the gas-phase protolysis HfFI3 + HF → HfF2I2 + HI; ωB97X-D3(BJ); d(Hf-I) for the reacting bond of reactant 1: 2.65 Å; Mayer bond order in reactant 1 of the Hf–I bond involved in the reaction: 1.21; net charge on the Hf atom in reactant 1 by Hirshfeld partitioning: 0.55 e; bond distance d(H–F) (reactant 2, reacting bond): 0.93 Å; Mayer bond order of the second reactant's reacting hydrogen–fluorine bond: 0.97
AlN, W_Al, q = +2, spin S = 1/2; GGA-PBEsol (remark: from a small supercell, whose images affect the defect strongly; the force constants are rough; sensitive to a small gap between the defect's levels); minimum principal value of the onsite force-constant tensor Φii of the tungsten atom: 24.7 eV/Å²; intermediate principal value of the onsite force-constant tensor Φii of the tungsten atom: 33.2 eV/Å²; on-site spring constant k_max of tungsten in the direction of greatest stiffness: 36.7 eV/Å²
SiH₃N(CH₃)₂(ad) → SiH₂N(CH₃)₂(ad) + H(ad) on RuSi(110) (CsCl prototype, Ru/Si-terminated) with PF₃ precoverage 3.1 nm⁻², 0.97 nm² surface supercell; harmonic transition-state theory on rev-vdW-DF2 (remark: this method missed its lab check on clean surfaces' barriers; may be too fast, as any rise to the separated fragments isn't counted); log10 of the forward rate constant in s⁻¹ at 200 °C: 11.4; log10 of the forward rate constant in s⁻¹ at 300 °C: 11.8; log10 of the forward rate constant in s⁻¹ at 400 °C: 12.1; log10 of the unblocked reaction probability per gas-surface encounter at 300 °C (no blocking by the layer): 0.0
the gas-phase dissociative electron attachment e⁻ + BCl2(NHtBu) → BCl(NHtBu)⁻ + Cl; CCSD(T)//ωB97X-D3(BJ) (remark: not checked against measurements); thermochemical threshold at 0 K: 4.36 eV
HCOO adsorbed on Ir(100); optB88-vdW//rev-vdW-DF2 (remark: the same calculation in rev-vdW-DF2 missed its lab check); formation energy E_f with respect to gaseous H₂O, CH₄ and H₂: 0.84 eV
the reactant complex of the gas-phase protolysis Mo(OH)2Cl2 + H2O → Mo(OH)3Cl + HCl, triplet; PW6B95-D3(BJ)//ωB97X-D3(BJ) (remark: not checked against measurements); relative enthalpy at 298 K (vs. separated reactants): -84.8 kJ/mol
Al(CH₃)₂Cl on Al-terminated RuAl(100) with a preadsorbed CO density of 11.2 × 10¹⁴ cm⁻², 1.07 nm² surface supercell; RPBE//rev-vdW-DF2 (remark: the same calculation in rev-vdW-DF2 missed its lab check on clean surfaces; it binds differently on the clean surface); change in adsorbate binding energy from the clean surface (positive = weakened, negative = strengthened): 1.01 eV
the aqueous conversion of [ReO3(C2H4O2)(OH)] (distorted trigonal bipyramidal, singlet, ligand bound by 1 carboxyl O, protonated at carboxyl O) to [ReO3(C2H3O2)(H2O)] (octahedral, singlet, ligand bound by 2 carboxyl O), balanced by liquid water; ligand, in any protonation state: acetate; ωB97M-V/SMD//B3LYP-D4 with no outer waters (remark: not checked against measurements); standard Gibbs free energy change at 25 °C: 0.9 kJ/mol